vacuum-separated ZrO2 (010) slab containing 3 cation layers and constructed from the monoclinic structure (space group P21/c), bare surfaces by HSE06 on r2SCAN+rVV10 geometries (remark: this method missed its lab check; it may have no barrier to the lower form; only metastable; the k-mesh can miss a band edge) => bulk-referenced ionization potential (average of the two surfaces) 8.92 eV